{"compound": "4H-carborundum", "system": "pair made of C-site S and a Si vacancy, 4H polytype, charge +1, spin 3/2, on the hexagonal site of Si and the quasi-cubic site of C, about Cs symmetry, nucleus: C with 4 Si at 1.88 to 1.89 Å, 2.91 Å from the atom with the most spin, mean of 2 alike", "method": "r2SCAN on HSE06 geometries", "remark": "a state with opposed spins is lower; the ground state is unsure; in a test radical the isotropic part was over 25% off the all-electron value", "¹³C Fermi contact term a [MHz]": 7.57, "¹³C anisotropic hyperfine parameter b (A∥ = a + 2b) [MHz]": 1.91}
{"compound": "C", "space_group": "Fd-3m", "system": "Be on C's site next to interstitial C, charge -1, spin 1/2, about C1 symmetry, nucleus: C with 4 C at 1.45 to 1.58 Å, 2.15 Å from the atom with the most spin", "method": "r2SCAN on HSE06 geometries", "remark": "this charge is never the stable one; in a test radical the isotropic part was over 25% off the all-electron value", "¹³C Fermi contact term a [MHz]": 80.6, "¹³C anisotropic hyperfine parameter b (A∥ = a + 2b) [MHz]": 5.52}